First-principles data

At the ωB97X-D3(BJ) level, the product complex of the gas-phase ligand exchange Ti(N(CH3)2)2Cl2 + Zn(C2H5)2 → Ti(N(CH3)2)2(C2H5)Cl + Zn(C2H5)Cl (in the singlet electronic state) shows a Mayer BO (N-Zn, longer additional reactant–reactant bond) of 0.24 and a net charge of the first reactant fragment from Hirshfeld population analysis of -0.11 e.